Calculated properties

According to r²SCAN, a (11-20)-oriented surface of MnPdGa (#194) has a specific surface energy of 1.5 J/m².